{"compound": "amorphous-phase InGaZnO4", "system": "Zn atom (bonded to 4 O; 2.69 Å from the defect) at an O vacancy (charge 0; the missing O was bonded to 2 In and 1 Zn; nearest metals Zn at 1.7 Å, In at 1.8 Å, In at 2.2 Å, Zn at 2.7 Å and Zn at 3.1 Å)", "method": "r²SCAN", "remark": "not checked against measurements; a learned potential made the glass; with the core hole its sign may differ", "initial-state Zn 1s binding-energy shift (relative to its element's mean in the defect-free film) [eV]": -0.15, "initial-state Zn 1s binding-energy shift (relative to the same atom without the defect) [eV]": 0.23}